Simulation summary

Si_C in δ-WC (with 5.56% silicon) was studied in GGA-PBEsol, where its density of states N(E) averaged over approximately EF ± 0.4 eV equals 0.190 states/eV per atom.
Within r2SCAN-L, Cu3PtZn (space group C2/c) is found to have a density of states N(E) averaged over approximately EF ± 0.4 eV of 0.321 states/eV per atom.
Within r2SCAN+rVV10, neutral O_i in W2TiMoTe8 (space group P-6m2) (supercell size: 36 atoms) is found to have a density of states N(E) averaged over approximately EF ± 0.4 eV of 0.267 states/eV per atom.
Within HSE, neutral V_Zn in Sc2HfZn6 (space group P6/mmm) (supercell size: 27 atoms) is found to have a density of states N(E) averaged over approximately EF ± 0.4 eV of 0.533 states/eV per atom.
Within rSCAN, MgAu5Al (space group P4/mmm) is found to have a density of states N(E) averaged over approximately EF ± 0.4 eV of 0.270 states/eV per atom.
A neutral Ge vacancy in La2Mn2CGe2 (space group C2/m) (28-atom cell) was studied in GGA-PBEsol, where its density of states N(E) averaged over approximately EF ± 0.4 eV equals 0.842 states/eV per atom, its spin polarization near EF equals -17.23 %, its net magnetic moment of the simulation cell (spin only) equals 5.834 Bohr magnetons and its maximum site-projected spin moment equals 2.149 Bohr magnetons.
Within HSE, Ta substituting for Rh in CsCl-type RhIn (space group Pm-3m) (1 in 16) is found to have a density of states N(E) averaged over approximately EF ± 0.4 eV of 0.383 states/eV per atom.
InAl2P2Sb (space group P3m1) was studied in r2SCAN-L (remark: doubtful: the average over energy may be far from the value at the Fermi level itself, and can even change the other way), where its density of states N(E) averaged over approximately EF ± 0.4 eV equals 0.117 states/eV per atom.
In_Pd (next to 10 Pd and 4 Te) in Pd13Te3 (space group Fd-3m) (1 of 26 replaced) was studied in optB88-vdW, where its density of states N(E) averaged over approximately EF ± 0.4 eV equals 0.627 states/eV per atom.
Within HSE, neutral V_Mo (site 1 of 3) in Mo3MnGa2C2 (space group P3m1) (supercell size: 32 atoms) is found to have a density of states N(E) averaged over approximately EF ± 0.4 eV of 0.301 states/eV per atom, a spin polarization near EF of 5.87 %, a net magnetic moment of the simulation cell (spin only) of 9.973 Bohr magnetons and a maximum site-projected spin moment of 3.102 Bohr magnetons.
Eu2PtCuAl4 (space group Pm) was studied in r²SCAN, where its density of states N(E) averaged over approximately EF ± 0.4 eV equals 1.751 states/eV per atom, its spin polarization near EF equals 75.84 % and its maximum site-projected spin moment equals 6.856 Bohr magnetons.
Within HISS, neutral V_Pt (next to 8 Pt and 4 Y) in YPt6Ga (space group P4/mmm) (supercell size: 32 atoms) is found to have a density of states N(E) averaged over approximately EF ± 0.4 eV of 0.466 states/eV per atom.